DFT results

ordered In0.5Ga0.5As0.5Sb0.5(11-20) slab (P3m1, #156), film thickness 6.5 Å; PBEsol; valence band maximum below the vacuum level 5.05 eV
HfZr2Ag (P4/mmm, #123); r2SCAN (remark: doubtful); average v_F 2.616 10⁵ m/s
tetragonal barium peroxide(100) slab, film thickness 20.8 Å; r2SCAN; valence band maximum below the vacuum level 3.62 eV
Bi2Sb2S3 (R-3m, #166), neutral missing S atom (V(S)) (6-fold site), pure-element reservoirs, 28-atom supercell; rVV10; formation energy 2.26 eV
PdPt9Al6 (Cm, #8), intermediate defect pair; r2SCAN+SOC; density of states N(E) averaged over approximately E_F ± 0.4 eV 0.288 states/eV per atom
ordered Ga0.2Al0.8P0.8As0.2 (Cm, #8); PBEsol+D3 (remark: doubtful: it includes the strain energy of another functional's geometry); formation enthalpy -0.51 eV per atom
Ag5Pb2O6 (P-31m, #162), In on the Pb site (In(Pb)), substitution level 1/4; PBEsol; density of states N(E) averaged over approximately E_F ± 0.4 eV 0.077 states/eV per atom
ordered Ga0.5Al0.5As (P3m1, #156), Pb on the Ga site (Pb(Ga)) (site 1 of 3), substitution level 1/12; PBEsol; substitution energy 1.72 eV
tetragonal double perovskite strontium zinc tungstate, K on the Sr site (K(Sr)), substitution level 1/6; r2SCAN (remark: doubtful); M_tot per cell 0.182 μB; maximum site-projected spin moment 0.031 μB
Sr2FeO3F (I4mm, #107), neutral missing Sr atom (V(Sr)) (next to 4 F and 5 O), 28-atom supercell; HSE06; average displacement of first-nearest-neighbor atoms away from the defect site 0.174 Å; maximum displacement of a host atom from its unrelaxed position 0.281 Å
CdSnGe2O6 (C2/c), (001) surface, 10.5 Å film; HSE06; calculated direct gap E_g,dir 2.697 eV
cobalt tellurite (Pnma, #62); PBEsol+DMFT (remark: not the ground state); calculated band gap 4.00 eV